DFT results

bare (110) face of RuAl, surface Ru atom (bonded to H, 6 Al and 4 Ru, and to C of the adsorbate; 0.1 Å above the adsorbate-free surface's top heavy atom; one of 2 alike) beside reacted InMe3 (split into CH3In (on Al and Ru) and 2 × CH3 (on Al and Ru)), coverage 1.00 per nm²
functional: RPBE ΔSCF on r2SCAN+rVV10 geometries
remark: its lab check passed, but had no case like this; its calibration, in a metal, may not carry over; other products may be lower
binding energy Eb of the ruthenium 3d5/2 level with respect to the Fermi energy after calibration to one experimental line: 278.81 eV

clean Ru(0001), surface Ru atom (bonded to 9 Ru, and to S of the adsorbate; 0.1 Å above the adsorbate-free surface's top heavy atom; one of 2 alike) beside intact adsorbed EtSH, coverage 0.99 per nm²
functional: r2SCAN ΔSCF on r2SCAN+rVV10 geometries
remark: its lab check passed, but had no case like this; at best metastable, as a reacted form is lower
binding energy Eb of the ruthenium 3d5/2 level with respect to the Fermi energy after calibration to one experimental line: 279.76 eV
ruthenium 3d5/2 core-electron binding energy shift (ΔCEBE) from the same level in the substrate: -0.24 eV
initial-state contribution to the substrate-referenced ruthenium 3d5/2 binding-energy shift: -0.23 eV
final-state contribution to the Ru 3d5/2 core-level shift relative to the substrate peak: -0.01 eV